* Ca2Ga2O5 (Ima2, #46), +2.4% [010] uniaxial strain, lateral dimensions fixed: mBJ computed direct band gap 4.171 eV
* C5H3I2N (Fmm2): DD-RSH-CAM computed direct band gap 5.901 eV
* ZnCdSe4 (P21/c), +6.75% shear strain between [001] and [010]: GGA-PBEsol computed direct band gap 0.797 eV
* Ag2CeN2 (P-3m1), +2.4% biaxial strain in the (0001) plane: HSE06 computed direct band gap 1.152 eV